formula; space group; method; ΔE(VB1–VB2) [eV]
HgLi2SI2; Cmc2_1; r2SCAN+rVV10; 0.00
LaAg3Cl6; R-3; r2SCAN+rVV10; 0.00
CdCa4Se5; R-3m; r2SCAN+rVV10; 0.00
Mg2CaSbN; P4/mmm; r2SCAN; 0.00
Mg2BaSe3; Immm; r2SCAN+rVV10; 0.25
K2S3O6; Pnma; r2SCAN; 0.00
HfSrF6; Fm-3m; r2SCAN; 0.00
Ca6Si2NF; Fm-3m; r2SCAN; 0.00
Na2Pa2O5Cl2; I4/mmm; r2SCAN; 0.00
BiSrNa2H; P4/mmm; r2SCAN+rVV10; 0.00
RuC3O3Br2; C2/m; r2SCAN+rVV10; 0.06
C16H11NO3; P-1; r2SCAN+rVV10; 0.03
Ni3Cs2S4; P6_3/mmc; r2SCAN+rVV10; 0.00
Cs2Pd3(P2O7)2; Cmc21; r2SCAN; 0.00
NaSiBO4; P63; r2SCAN; 0.07
BSeF; C2/m; r2SCAN+rVV10; 0.34
SnRbAs; P3m1; r2SCAN+rVV10; 0.74
C8H12ClCu; P-1; r2SCAN+rVV10; 0.00
Li2HgGa2Cl6; P-1; r2SCAN+rVV10; 0.91
K3TiO4F3; Cmcm; r2SCAN; 0.00
HgCs3H5; I4/mcm; r2SCAN; 0.84
Tl2AtBr; R-3m; r2SCAN+rVV10; 0.90
Lu4Ca3O9; R3; r2SCAN; 0.00
AuK5Br4; C2/m; r2SCAN+rVV10; 0.86
C9H7FN2O; P2_12_12_1; r2SCAN+rVV10; 0.00
CaSr2AsN; Imma; r2SCAN+rVV10; 0.09
CuCl-IV; -; r2SCAN; 0.00
InS; P63/mmc; r2SCAN+rVV10; 0.95
tetragonal TcCsO4; -; r2SCAN; 0.00
ZnBaCl4; Pbcn; r2SCAN+rVV10; 0.00
TlRbS5; Cm; r2SCAN+rVV10; 0.38
Ga2BaO4; C2; r2SCAN; 0.01